DFT results

ordered In0.5Ga0.5As0.5P0.5 (space group I212121); PET-OMAD-S (machine-learned potential); cell volume per atom: 23.9 Å³ per atom
Na2MgSiTe4 (space group I-42m); vdW-DF2; softest optical mode frequency at q = 0 (negative if unstable): 64.19 1/cm